Computed values

* TiCoGe (P-62m), +1.2% biaxial strain in the (0001) plane: r²SCAN (remark: doubtful: the cells may be in different spin or electronic states, so their differences needn't come from the stated change) net magnetization 0.37 μB per atom